Relaxed structures from a DFT study of Ge on Al's site at the Al core of the 30° Shockley partial in AlSb (F-43m)

They can include metastable forms and reference structures, such as a clean host or a free molecule. Learned potentials proposed many of the starting structures, and made any amorphous part.

The defect in the dipole's cell (Al287GeSb288, charge +1), relaxed in r2SCAN:
576
Lattice="23.3494 -21.4254 1.0394 22.1577 21.4254 -0.9375 0 0 17.4789" pbc="T T T"
Sb 13.611 10.25 -0.4
Al 16.153 11.132 -0.263
Al 31.294 11.133 -0.329
Sb 18.729 6.685 -0.212
Sb 26.306 6.669 -0.179
Al 21.257 7.565 -0.177
Al 28.814 7.562 -0.249
Sb 21.228 10.239 -0.191
Sb 28.788 10.23 -0.242
Al 23.751 11.125 -0.187
Sb 16.182 13.814 -0.235
Al 18.722 14.698 -0.157
Al 26.271 14.69 -0.18
Sb 23.876 3.106 -0.09
Al 18.801 4.013 -0.14
Al 26.389 3.999 -0.119
Sb 23.754 13.8 -0.147
Sb 18.791 17.375 -0.064
Sb 26.298 17.364 -0.096
Al 24.002 0.434 0.04
Al 16.574 0.457 0.047
Al 21.33 18.283 -0.037
Sb 14.119 -0.489 0.136
Al 14.143 -3.17 0.299
Al 29.269 -3.123 0.252
Sb 31.911 -7.562 0.422
Sb 34.463 -3.913 0.414
Al 11.685 -6.868 0.499
Al 34.444 -6.619 0.523
Sb 11.713 -4.239 0.508
Sb 9.138 -7.637 0.645
Al 6.643 -3.152 0.772
Al 37.02 -3.067 0.91
Sb 6.697 -0.459 0.932
Al 4.248 0.485 1.045
Sb 44.9 -0.462 1.166
Al 42.402 0.448 1.231
Sb 4.608 3.142 1.32
Sb 37.198 -0.397 1.37
Al 7.177 4.011 1.394
Sb 7.238 6.691 1.495
Al 37.597 4.096 1.63
Sb 37.626 6.75 1.647
Al 9.789 7.547 1.701
Sb 12.44 3.073 1.825
Sb 35.07 3.232 1.811
Al 32.569 7.615 1.78
Sb 32.572 10.274 1.839
Al 12.344 11.17 1.76
Sb 14.911 6.683 1.867
Sb 30.081 6.69 1.935
Sb 17.428 10.247 1.935
Al 27.525 11.117 1.95
Sb 10.437 -0.671 1.997
Al 14.968 4.005 1.951
Al 30.155 4.024 1.973
Sb 22.524 6.672 2.016
Al 17.447 7.57 1.959
Al 25.041 7.56 2.004
Sb 25.009 10.232 1.995
Al 19.961 11.131 1.992
Sb 19.977 13.808 2.031
Sb 27.519 13.787 1.987
Al 22.504 14.699 2.049
Sb 32.739 -0.468 2.109
Sb 20.077 3.115 2.068
Sb 27.66 3.106 2.076
Al 22.598 4 2.08
Sb 22.559 17.375 2.142
Al 25.082 18.282 2.117
Sb 25.306 -0.458 2.22
Al 20.239 0.447 2.244
Al 27.816 0.433 2.178
Sb 17.732 -0.45 2.292
Al 12.822 0.447 2.253
Sb 20.403 -18.297 2.393
Al 22.924 -17.388 2.357
Sb 22.994 -14.713 2.44
Al 22.994 -6.686 2.449
Sb 22.932 -4.013 2.376
Al 17.879 -3.122 2.404
Al 25.454 -3.128 2.381
Al 17.986 -13.799 2.504
Al 25.522 -13.823 2.451
Sb 17.979 -11.131 2.532
Sb 25.547 -11.145 2.482
Al 28.08 -10.261 2.53
Al 20.498 -10.245 2.484
Sb 20.473 -7.573 2.465
Sb 28.072 -7.583 2.5
Al 15.422 -6.706 2.549
Sb 15.378 -4.032 2.499
Sb 30.563 -4.014 2.48
Al 33.091 -3.095 2.533
Al 30.605 -6.693 2.582
Al 10.4 -3.285 2.619
Al 35.05 0.686 2.626
Sb 33.166 -11.18 2.689
Al 12.938 -10.286 2.671
Sb 12.922 -7.626 2.711
Sb 35.716 -7.556 2.74
Al 7.872 -6.758 2.841
Sb 7.886 -4.094 2.906
Al 38.264 -6.7 2.979
Al 8.162 0.456 3.002
Sb 38.324 -4.017 3.069
Al 40.889 -3.145 3.169
Sb 3.079 -0.461 3.238
Al 0.587 0.458 3.301
Sb 41.156 -0.474 3.399
Al 38.663 0.397 3.504
Sb 8.501 3.082 3.562
Sb 38.818 3.1 3.749
Al 11.078 3.91 3.943
Sb 11.074 6.615 3.916
Al 36.398 7.607 3.859
Ge 33.863 4.19 3.999
Sb 33.829 6.831 3.995
Al 13.609 7.553 4.028
Sb 13.611 10.248 3.971
Al 31.303 11.141 4.036
Al 28.819 7.577 4.127
Sb 28.792 10.244 4.126
Al 16.15 11.138 4.108
Sb 16.172 13.823 4.139
Sb 16.256 3.113 4.177
Sb 31.422 3.112 4.165
Al 18.791 4.002 4.234
Al 26.383 4.002 4.247
Sb 18.723 6.677 4.159
Sb 26.312 6.674 4.187
Al 21.252 7.562 4.194
Sb 21.228 10.237 4.178
Al 23.752 11.128 4.184
Sb 23.765 13.804 4.222
Al 18.713 14.699 4.219
Al 26.285 14.698 4.189
Al 31.552 0.385 4.332
Sb 23.875 3.108 4.274
Sb 18.771 17.376 4.319
Sb 26.34 17.377 4.27
Al 21.308 18.281 4.34
Sb 21.538 -0.454 4.416
Sb 29.033 -0.442 4.411
Al 16.408 0.45 4.444
Al 24.041 0.438 4.395
Sb 24.163 -18.289 4.538
Al 19.163 -17.393 4.596
Al 26.702 -17.385 4.552
Sb 26.781 -14.71 4.64
Al 21.74 -13.817 4.634
Sb 24.263 -7.575 4.643
Sb 19.151 -4.02 4.585
Sb 26.738 -4.014 4.589
Al 21.662 -3.125 4.551
Al 29.265 -3.116 4.632
Sb 13.879 -0.47 4.562
Sb 19.219 -14.715 4.673
Al 29.321 -13.825 4.709
Sb 21.754 -11.14 4.666
Sb 29.359 -11.142 4.729
Al 16.721 -10.258 4.729
Al 24.28 -10.251 4.663
Sb 16.696 -7.589 4.719
Al 19.21 -6.692 4.652
Al 26.793 -6.692 4.671
Al 14.1 -3.139 4.673
Sb 14.206 -11.164 4.827
Al 31.9 -10.255 4.849
Sb 31.917 -7.559 4.791
Sb 34.484 -3.911 4.782
Al 11.626 -6.695 4.877
Al 34.452 -6.619 4.891
Sb 11.591 -3.999 4.892
Sb 9.13 -7.618 5.011
Al 6.708 -3.158 5.137
Sb 6.975 -0.475 5.242
Al 35.108 0.693 5.238
Al 37.064 -3.101 5.259
Al 4.445 0.454 5.376
Sb 44.82 -0.462 5.562
Al 42.324 0.45 5.641
Sb 37.433 -0.467 5.717
Sb 4.638 3.126 5.68
Al 7.195 4.002 5.744
Al 37.629 4.101 5.936
Sb 7.248 6.684 5.852
Sb 37.636 6.753 6.033
Sb 35.123 3.229 6.118
Al 9.795 7.547 6.064
Al 12.343 11.172 6.13
Sb 12.399 3.047 6.218
Sb 14.898 6.664 6.242
Al 32.562 7.624 6.233
Sb 32.57 10.281 6.206
Al 14.946 3.98 6.33
Sb 30.074 6.693 6.309
Al 17.437 7.559 6.328
Sb 17.425 10.239 6.301
Al 27.524 11.113 6.324
Sb 20.083 3.115 6.434
Sb 27.652 3.107 6.431
Al 22.603 4.001 6.449
Al 30.149 4.027 6.363
Sb 22.526 6.672 6.384
Al 25.044 7.559 6.374
Sb 25.008 10.23 6.365
Al 19.959 11.125 6.36
Sb 19.98 13.802 6.396
Sb 27.514 13.781 6.363
Al 22.507 14.697 6.414
Sb 32.965 -0.4 6.489
Sb 22.567 17.374 6.5
Al 25.09 18.286 6.471
Sb 17.762 -0.456 6.593
Sb 25.274 -0.461 6.61
Al 20.261 0.447 6.575
Al 27.773 0.434 6.585
Al 22.91 -17.387 6.733
Sb 20.384 -18.296 6.772
Sb 22.988 -14.711 6.813
Al 25.516 -13.814 6.823
Sb 20.471 -7.572 6.842
Al 22.992 -6.688 6.822
Sb 15.381 -4.038 6.839
Sb 22.927 -4.015 6.751
Sb 30.591 -3.989 6.846
Al 17.881 -3.127 6.757
Al 25.448 -3.13 6.755
Al 12.666 0.429 6.805
Al 17.993 -13.795 6.873
Sb 17.98 -11.128 6.908
Sb 25.548 -11.137 6.852
Al 28.083 -10.252 6.902
Al 20.499 -10.244 6.856
Sb 28.083 -7.571 6.87
Al 15.428 -6.71 6.904
Al 30.619 -6.675 6.949
Al 33.126 -3.058 6.896
Al 12.938 -10.289 7.014
Sb 12.925 -7.63 7.004
Sb 33.167 -11.181 7.057
Sb 35.712 -7.555 7.114
Al 7.866 -6.768 7.221
Al 10.373 -3.28 7.195
Sb 7.864 -4.108 7.313
Al 38.258 -6.697 7.36
Sb 38.305 -4.013 7.468
Sb 3.124 -0.454 7.53
Al 40.866 -3.135 7.553
Al 0.626 0.459 7.617
Al 8.002 0.484 7.558
Sb 10.37 -0.663 7.81
Sb 41.056 -0.456 7.821
Al 38.552 0.471 7.972
Sb 8.462 3.113 7.954
Sb 38.765 3.148 8.132
Al 36.369 7.628 8.236
Al 11.055 3.926 8.325
Sb 11.065 6.625 8.289
Sb 13.611 10.249 8.339
Al 33.843 4.079 8.353
Sb 33.858 6.74 8.363
Al 13.604 7.555 8.399
Al 31.293 11.133 8.409
Sb 16.277 3.114 8.544
Sb 31.385 3.13 8.54
Sb 18.729 6.685 8.527
Al 28.814 7.561 8.511
Sb 21.227 10.239 8.549
Sb 28.788 10.229 8.498
Al 16.153 11.132 8.476
Sb 16.182 13.814 8.504
Al 31.601 0.465 8.628
Sb 23.875 3.106 8.644
Al 18.801 4.013 8.599
Al 26.388 3.999 8.619
Sb 26.305 6.67 8.56
Al 21.257 7.565 8.563
Al 23.751 11.125 8.555
Sb 23.753 13.8 8.594
Al 18.721 14.698 8.583
Al 26.27 14.69 8.561
Sb 26.297 17.364 8.644
Sb 29.096 -0.454 8.748
Sb 18.79 17.375 8.677
Al 21.328 18.283 8.703
Sb 21.491 -0.451 8.797
Al 24.002 0.435 8.779
Al 16.574 0.457 8.786
Sb 24.173 -18.29 8.899
Al 26.711 -17.388 8.908
Al 21.649 -3.122 8.922
Sb 14.119 -0.489 8.875
Al 19.135 -17.39 8.97
Sb 19.213 -14.714 9.048
Sb 26.784 -14.712 9
Al 21.734 -13.819 9.007
Sb 21.755 -11.143 9.036
Al 24.28 -10.253 9.035
Sb 24.266 -7.577 9.012
Al 19.199 -6.685 9.024
Al 26.795 -6.692 9.039
Sb 19.135 -4.012 8.956
Sb 26.742 -4.016 8.956
Al 14.143 -3.17 9.038
Al 29.27 -3.123 8.996
Al 29.327 -13.836 9.072
Sb 29.36 -11.15 9.096
Al 16.713 -10.249 9.102
Sb 16.683 -7.578 9.092
Sb 14.194 -11.132 9.199
Al 31.899 -10.259 9.217
Sb 31.911 -7.562 9.162
Al 11.685 -6.868 9.239
Sb 11.713 -4.239 9.247
Sb 34.467 -3.915 9.16
Al 34.444 -6.62 9.265
Sb 9.138 -7.637 9.378
Al 6.643 -3.152 9.512
Al 37.026 -3.07 9.651
Sb 6.697 -0.459 9.672
Al 4.247 0.485 9.785
Sb 44.897 -0.461 9.906
Al 42.398 0.447 9.973
Sb 37.192 -0.409 10.11
Sb 4.606 3.142 10.06
Al 7.176 4.01 10.134
Sb 7.237 6.69 10.234
Al 37.576 4.086 10.359
Sb 37.623 6.745 10.398
Al 9.789 7.547 10.441
Sb 35.072 3.255 10.537
Al 12.343 11.169 10.5
Sb 12.441 3.073 10.565
Sb 14.911 6.682 10.607
Al 32.579 7.624 10.554
Sb 32.569 10.281 10.572
Sb 10.437 -0.671 10.736
Al 14.969 4.005 10.691
Sb 30.091 6.68 10.679
Al 17.447 7.57 10.698
Al 25.042 7.559 10.747
Sb 17.428 10.248 10.674
Sb 25.011 10.231 10.735
Al 19.961 11.131 10.732
Al 27.527 11.117 10.692
Sb 27.52 13.786 10.726
Sb 20.078 3.115 10.806
Sb 27.65 3.105 10.808
Al 22.6 4 10.818
Al 30.15 4.006 10.75
Sb 22.524 6.672 10.755
Sb 19.977 13.808 10.771
Al 22.504 14.699 10.789
Sb 32.742 -0.458 10.864
Al 27.809 0.433 10.922
Sb 22.558 17.375 10.882
Al 25.082 18.282 10.857
Sb 25.301 -0.46 10.958
Sb 17.733 -0.449 11.031
Al 12.822 0.447 10.992
Al 20.24 0.448 10.982
Sb 20.388 -18.297 11.131
Al 22.913 -17.39 11.095
Sb 22.929 -4.015 11.114
Al 17.88 -3.121 11.143
Al 25.451 -3.131 11.121
Sb 22.99 -14.715 11.18
Al 17.977 -13.799 11.246
Al 25.52 -13.824 11.191
Sb 25.546 -11.147 11.221
Al 20.497 -10.245 11.223
Sb 20.472 -7.573 11.205
Sb 28.072 -7.584 11.24
Al 22.993 -6.688 11.188
Sb 15.379 -4.03 11.238
Sb 30.564 -4.015 11.221
Sb 17.979 -11.131 11.273
Al 28.079 -10.263 11.269
Al 15.423 -6.704 11.289
Al 30.604 -6.693 11.321
Al 33.09 -3.085 11.274
Sb 33.165 -11.181 11.429
Al 12.936 -10.284 11.417
Sb 12.923 -7.623 11.45
Al 10.4 -3.285 11.358
Al 35.055 0.717 11.357
Sb 35.716 -7.558 11.481
Al 7.874 -6.76 11.579
Sb 7.887 -4.096 11.644
Al 38.265 -6.703 11.719
Al 8.162 0.455 11.741
Sb 38.325 -4.023 11.811
Al 40.887 -3.145 11.91
Sb 3.077 -0.461 11.977
Al 0.585 0.458 12.041
Sb 41.15 -0.474 12.139
Al 38.654 0.398 12.245
Sb 8.501 3.081 12.302
Sb 38.797 3.101 12.492
Al 36.367 7.617 12.6
Al 11.078 3.91 12.682
Al 33.862 4.174 12.744
Sb 11.074 6.614 12.655
Sb 33.831 6.813 12.735
Sb 13.611 10.248 12.711
Al 13.609 7.552 12.768
Al 16.15 11.137 12.849
Al 31.306 11.141 12.776
Sb 16.258 3.113 12.917
Sb 31.423 3.101 12.913
Sb 18.723 6.677 12.898
Sb 26.316 6.672 12.927
Al 21.253 7.562 12.934
Al 28.825 7.572 12.867
Sb 21.229 10.237 12.917
Sb 28.795 10.241 12.865
Al 23.754 11.127 12.924
Sb 16.172 13.821 12.88
Al 26.286 14.697 12.928
Sb 23.873 3.108 13.013
Al 18.794 4.002 12.973
Al 26.381 3.999 12.986
Sb 23.765 13.804 12.961
Al 18.712 14.699 12.959
Sb 26.341 17.376 13.009
Al 24.039 0.438 13.135
Al 31.514 0.405 13.069
Sb 18.77 17.376 13.059
Al 21.307 18.281 13.079
Sb 21.537 -0.454 13.156
Sb 29.016 -0.465 13.15
Al 16.41 0.45 13.184
Sb 24.156 -18.289 13.276
Al 19.142 -17.397 13.337
Al 26.696 -17.386 13.291
Sb 19.152 -4.017 13.324
Sb 26.729 -4.026 13.328
Al 21.662 -3.124 13.291
Sb 13.88 -0.469 13.302
Sb 19.214 -14.718 13.413
Sb 26.779 -14.711 13.38
Al 21.733 -13.821 13.373
Al 29.319 -13.826 13.448
Sb 21.751 -11.144 13.405
Al 24.276 -10.256 13.403
Sb 24.258 -7.581 13.382
Al 19.212 -6.689 13.392
Al 26.787 -6.7 13.41
Al 14.1 -3.138 13.413
Al 29.253 -3.128 13.37
Sb 29.358 -11.143 13.468
Al 16.723 -10.25 13.469
Sb 16.7 -7.583 13.458
Sb 31.916 -7.56 13.53
Sb 34.483 -3.91 13.521
Sb 14.216 -11.156 13.566
Al 31.899 -10.255 13.588
Al 11.626 -6.693 13.617
Al 34.45 -6.618 13.63
Sb 11.592 -3.998 13.631
Sb 9.131 -7.618 13.751
Al 6.71 -3.16 13.876
Al 37.065 -3.103 13.998
Sb 6.975 -0.477 13.981
Al 35.113 0.718 13.975
Al 4.445 0.453 14.115
Sb 44.817 -0.461 14.302
Al 42.321 0.45 14.379
Sb 4.637 3.126 14.417
Sb 37.426 -0.474 14.454
Al 7.194 4.002 14.482
Sb 7.248 6.684 14.591
Al 37.603 4.089 14.694
Sb 37.632 6.747 14.761
Al 9.795 7.547 14.803
Sb 35.115 3.234 14.884
Al 32.573 7.633 14.937
Al 12.343 11.172 14.869
Sb 12.4 3.047 14.957
Sb 14.898 6.664 14.981
Sb 30.085 6.685 15.044
Sb 17.425 10.239 15.041
Sb 32.567 10.288 14.953
Al 14.946 3.98 15.07
Al 30.139 4.011 15.069
Sb 22.527 6.672 15.124
Al 17.437 7.559 15.068
Al 25.045 7.557 15.11
Sb 25.01 10.229 15.104
Al 19.96 11.124 15.099
Al 27.526 11.113 15.061
Sb 19.981 13.801 15.135
Sb 27.515 13.781 15.102
Sb 32.959 -0.397 15.208
Sb 20.085 3.116 15.175
Sb 27.641 3.106 15.177
Al 22.606 4 15.19
Al 22.508 14.697 15.153
Sb 22.567 17.374 15.239
Al 25.091 18.286 15.21
Sb 17.763 -0.455 15.333
Al 20.262 0.447 15.316
Al 27.767 0.433 15.319
Sb 25.27 -0.464 15.35
Sb 20.376 -18.295 15.511
Al 22.903 -17.388 15.473
Sb 22.925 -4.017 15.491
Al 17.882 -3.125 15.497
Al 25.445 -3.133 15.494
Al 12.666 0.428 15.545
Sb 22.986 -14.713 15.551
Al 17.983 -13.797 15.611
Al 25.514 -13.815 15.563
Sb 17.981 -11.129 15.646
Sb 25.547 -11.139 15.591
Al 28.082 -10.254 15.642
Al 20.498 -10.245 15.596
Sb 20.47 -7.573 15.581
Sb 28.081 -7.573 15.609
Al 15.428 -6.708 15.643
Al 22.99 -6.689 15.562
Sb 15.381 -4.036 15.579
Sb 30.589 -3.992 15.583
Al 33.119 -3.048 15.627
Al 12.935 -10.287 15.747
Sb 12.926 -7.628 15.744
Al 30.617 -6.677 15.688
Sb 33.167 -11.181 15.796
Sb 35.711 -7.555 15.852
Al 10.374 -3.28 15.934
Al 7.868 -6.771 15.962
Al 38.257 -6.697 16.102
Sb 7.865 -4.11 16.053
Sb 38.304 -4.013 16.209
Al 40.865 -3.134 16.293
Sb 3.124 -0.454 16.269
Al 8.002 0.484 16.297
Al 0.626 0.459 16.355
Sb 10.37 -0.663 16.55
Sb 41.055 -0.456 16.563
Al 38.552 0.476 16.696
Sb 8.462 3.112 16.692
Sb 38.774 3.151 16.878
Sb 11.065 6.625 17.028
Al 36.369 7.628 16.958
Al 11.055 3.926 17.064
Al 33.84 4.08 17.081
Sb 33.857 6.74 17.086
Al 13.604 7.555 17.138
Al 31.601 0.463 17.346
Sb 16.278 3.114 17.283
Sb 31.383 3.128 17.262
Sb 21.491 -0.452 17.538
Sb 29.096 -0.455 17.482
Sb 24.174 -18.29 17.635
Al 26.712 -17.388 17.646
Al 19.142 -17.39 17.719
Sb 26.785 -14.712 17.739
Al 21.735 -13.818 17.746
Sb 19.135 -4.012 17.696
Sb 26.741 -4.016 17.695
Al 21.649 -3.122 17.662
Sb 19.215 -14.713 17.783
Al 29.327 -13.836 17.811
Sb 29.36 -11.15 17.835
Sb 21.755 -11.142 17.775
Al 24.28 -10.253 17.774
Al 16.713 -10.249 17.838
Sb 16.683 -7.578 17.831
Sb 24.266 -7.577 17.751
Al 19.199 -6.686 17.763
Al 26.795 -6.692 17.778
Sb 14.194 -11.132 17.934
Al 31.899 -10.258 17.956
